Computed values

Calculations on SbTaCl8 [Cmmm] (at 2 GPa) with HSE06@PBE yield a computed smallest direct gap of 2.122 eV. Calculations on Al3 In1 N4 [P3m1] with r²SCAN+D3(BJ)-ATM yield a computed smallest direct gap of 1.853 eV. Calculations on Al3 C3 Sc1 [P6₃/mmc] (+1.5% biaxial strain in the (0001) plane) with MS2 yield a computed smallest direct gap of 1.722 eV. With LDA, we obtain for B1 N2 Sc1 [P3m1] (on the lattice of AlBN2) a computed smallest direct gap of 1.932 eV.